| Compound | Symmetry | Method | Result |
|---|---|---|---|
| CsAlThS₄ | P2₁/m | r2SCAN+rVV10 | minimum Al–S interatomic distance 2.21 Å; minimum Th–S interatomic distance 2.79 Å; minimum Cs–S interatomic distance 3.40 Å |
| Cs3NaSi4 | Cmcm | DFT (r2SCAN) | distance between nearest silicon atoms 2.39 Å; minimum Na–Si interatomic distance 2.95 Å; minimum Cs–Si interatomic distance 3.67 Å; distance between nearest cesium atoms 3.79 Å |
| BaWN₃ | P2 | DFT (r2SCAN) | distance between nearest nitrogen atoms 1.33 Å; minimum W–N interatomic distance 1.77 Å; minimum Ba–N interatomic distance 2.69 Å |
| Zr₃Fe₄As₄ | Pm | DFT (r2SCAN) | minimum Fe–As interatomic distance 2.45 Å; minimum Zr–As interatomic distance 2.65 Å |
| AuSn | Cmcm | DFT (r2SCAN) | minimum Au–Sn interatomic distance 2.82 Å |
| Nb₂RuB₂ | P4/mnc | DFT (r2SCAN) | distance between nearest boron atoms 1.87 Å; minimum Ru–B interatomic distance 2.39 Å; minimum Nb–B interatomic distance 2.41 Å |
| YMgIr₄ | F4̄3m | DFT (r2SCAN) | distance between nearest iridium atoms 2.62 Å; minimum Mg–Ir interatomic distance 3.08 Å; minimum Y–Ir interatomic distance 3.08 Å |
| LiNpBr5 | C2/c | r2SCAN+rVV10 | minimum Li–Br interatomic distance 2.52 Å; minimum Np–Br interatomic distance 2.72 Å |
| Ba₃Mn₂O₅F₂ | I4/mmm | r2SCAN+U | minimum Mn–O interatomic distance 1.97 Å; minimum Ba–O interatomic distance 2.67 Å; minimum Ba–F interatomic distance 2.77 Å |
| Tl₃UNp₃S₈ | R3̄m | r2SCAN+rVV10 | minimum U–S interatomic distance 2.73 Å; minimum Np–S interatomic distance 2.79 Å; minimum Tl–S interatomic distance 3.23 Å |
| SbSe | C2/m | r2SCAN+rVV10 | minimum Sb–Se interatomic distance 2.65 Å |
| CuGeF₆ | P2₁/c | DFT (r2SCAN) | minimum Ge–F interatomic distance 1.76 Å; minimum Cu–F interatomic distance 1.92 Å |
| C₁₈H₁₆FNO | P2₁ | r2SCAN+rVV10 | minimum C–H interatomic distance 1.08 Å; distance between nearest carbon atoms 1.34 Å; minimum C–F interatomic distance 1.35 Å; minimum C–N interatomic distance 1.44 Å; minimum O–N interatomic distance 1.44 Å |
| MgSn | Amm2 | DFT (r2SCAN) | minimum Mg–Sn interatomic distance 3.04 Å |
| Mg₃Ni₂Ga₉ | Immm | DFT (r2SCAN) | distance between nearest gallium atoms 2.53 Å; minimum Ni–Ga interatomic distance 2.56 Å; minimum Mg–Ni interatomic distance 2.79 Å; minimum Mg–Ga interatomic distance 2.92 Å |
| Au₃Sb₂ | C2/c | DFT (r2SCAN) | minimum Au–Sb interatomic distance 2.68 Å |
| CaCuZn₂ | R3m | DFT (r2SCAN) | minimum Cu–Zn interatomic distance 2.46 Å; distance between nearest zinc atoms 2.53 Å; minimum Ca–Cu interatomic distance 2.90 Å |
| RbK2PuBr6 | P21/c | r2SCAN+U | minimum Pu–Br interatomic distance 2.87 Å; minimum K–Br interatomic distance 3.30 Å; minimum Rb–Br interatomic distance 3.31 Å |
| LiBaCeSe₃ | Cmcm | r2SCAN+rVV10 | minimum Li–Se interatomic distance 2.52 Å; minimum Ce–Se interatomic distance 2.94 Å; minimum Ba–Se interatomic distance 3.27 Å |
| SrGeF₆ (strontium hexafluorogermanate) | R3̄m | DFT (r2SCAN) | minimum Ge–F interatomic distance 1.80 Å; minimum Sr–F interatomic distance 2.67 Å |
| MnNiRuGa | F4̄3m | DFT (r2SCAN) | minimum Mn–Ni interatomic distance 2.55 Å; minimum Mn–Ru interatomic distance 2.55 Å; minimum Ni–Ga interatomic distance 2.55 Å |
| NbCoRu | P63/mmc | DFT (r2SCAN) | minimum Nb–Co interatomic distance 2.44 Å; distance between nearest ruthenium atoms 2.65 Å |
| Sc₂MnIr₅B₂ | P4/mbm | DFT (r2SCAN) | minimum Ir–B interatomic distance 2.18 Å; minimum Mn–Ir interatomic distance 2.63 Å; minimum Sc–B interatomic distance 2.64 Å |
| Np(SO₄)₂ | C2/m | DFT (r2SCAN) | minimum S–O interatomic distance 1.46 Å; minimum Np–O interatomic distance 2.30 Å |
| FrBiSe₂ | R3̄m | r2SCAN+rVV10 | minimum Bi–Se interatomic distance 2.97 Å; minimum Fr–Se interatomic distance 3.63 Å |
| Ce4UO8S2 | R-3m | r2SCAN+rVV10 | minimum U–O interatomic distance 2.12 Å; minimum Ce–O interatomic distance 2.34 Å; minimum Ce–S interatomic distance 2.71 Å |
| Zr3Ru4Zn | R-3m | DFT (r2SCAN) | minimum Zr–Ru interatomic distance 2.65 Å; minimum Ru–Zn interatomic distance 2.73 Å |
| TlBa₂InI₆ | R3 | r2SCAN+rVV10 | minimum Ba–I interatomic distance 3.41 Å; minimum In–I interatomic distance 3.45 Å; minimum Tl–I interatomic distance 3.46 Å |
| LaEuAl3O7 | P21 | DFT (r2SCAN) | minimum Al–O interatomic distance 1.73 Å; minimum La–O interatomic distance 2.45 Å; minimum Eu–O interatomic distance 2.50 Å |
| KGaUBr₆ | P3̄1c | r2SCAN+U | minimum U–Br interatomic distance 2.80 Å; minimum Ga–Br interatomic distance 3.09 Å; minimum K–Br interatomic distance 3.32 Å |
| Cs2TlAgBr6 | Fm-3m | r2SCAN+rVV10 | minimum Ag–Br interatomic distance 2.74 Å; minimum Tl–Br interatomic distance 2.79 Å; minimum Cs–Br interatomic distance 3.91 Å |
| Rb₂CeInBr₆ | P2₁/c | r2SCAN+U | minimum Ce–Br interatomic distance 2.91 Å; minimum In–Br interatomic distance 3.23 Å; minimum Rb–Br interatomic distance 3.44 Å |